tetragonal (P42/nmc) ZrO2 with Ca on 6.25% of the cation sites and W on 6.25% of the cation sites, stress-free, one quasi-random Zr28Ca2W2O64 cell by HSE06 on r²SCAN+rVV10 geometries (remark: not checked against measurements) -> highest occupied level relative to that of the polar Pca2_1 phase, aligned at the anions -0.11 eV, conduction-band-minimum shift from the polar Pca21 phase's value, anion-aligned 0.14 eV
tetragonal (P42/nmc) ZrO2 with Al on 12.5% of the cation sites and compensating vacancies on 3.12% of the O sites, with the dopants filling adjacent cation planes in turn, normal to the polar phase's b axis, stress-free, Zr28Al4O62 cell by HSE06 on r²SCAN+rVV10 geometries (remark: not checked against measurements; the polar phase is strongly distorted) -> highest occupied level relative to that of the polar Pca2_1 phase, aligned at the anions -0.04 eV, conduction-band-minimum shift from the polar Pca21 phase's value, anion-aligned 0.21 eV